First-principles data

Compound & Space group & System & Theory & Result & experiment \\
\hline
Sb₂Se₂Te & R3m, No. 160 & neutral antimony vacancy (V_Sb) (next to 6 Se), 35-atom simulation cell, with respect to the elemental phases & rev-vdW-DF2 & formation energy 1.9 eV & - \\
Si-I & - & - & HSE06 & computed smallest direct gap 3.307 eV & smallest direct gap = 3.5 eV (approximate value) \\